Calculated properties

Crystal	Symmetry	Case	Functional	Remark	Result
C2H6Hg	P21/c, monoclinic	at 1.5 gigapascals	HSE06+D3	-	V/N 9.8 Å^3/atom
Ti2NbTe4	C2/m	-	r²SCAN	-	V/N 25.1 Å^3/atom
Ba2HfS4	Pbam, orthorhombic	-	r²SCAN	-	polycrystalline transverse sound velocity 2.314 km/s; Debye temperature from elastic wave velocities 253.9 K
In3S	Imm2, orthorhombic	-	HSE06	doubtful: it relaxed to a cell whose proportions differ from the given one's by over 8%	N(E) within ~0.2 eV of EF 0.243 states/eV per atom; ⟨vF⟩ 7.924 10⁵ m/s
rock-salt InP	Fm-3m	-	LDA	-	N(E) within ~0.2 eV of EF 0.522 states/eV per atom; ⟨vF⟩ 7.729 10⁵ m/s
Ta4Mo3	C2/m	+0.5% biaxial strain in the (001) plane	PBEsol	-	calculated band-gap energy 0.00 eV
Mg2Ti2Ir2InAl	P-4m2, tetragonal	-0.5% equibiaxial strain in (001)	r²SCAN	-	strong optical absorption onset E_onset at 10 μm⁻¹ 1.494 eV; R(589 nm) 58.26 %; optical constant n at 589 nm 5.546; k (589 nm) 3.209; optical constant n at 193 nm 1.530; k (193 nm) 2.174
Ti2NiZn5	I4/mmm, tetragonal	-1% equibiaxial strain in (110)	HSE06	-	calculated band-gap energy 0.00 eV
HgScAlSe2Te2	C2, monoclinic	-	HSE06	-	calculated band-gap energy 1.57 eV
Al2CF2	R-3m, rhombohedral	-	SevenNet-l3i5+D3(BJ) (machine-learned potential)	doubtful: it relaxed to a cell whose proportions differ from the given one's by over 8%	V/N 10.0 Å^3/atom
Al7PSb6	I-4m2, tetragonal	-	DSH	-	calculated band-gap energy 1.53 eV
SrCoAl2	P21/m, monoclinic	-	PBEsol	-	bulk modulus 58 GPa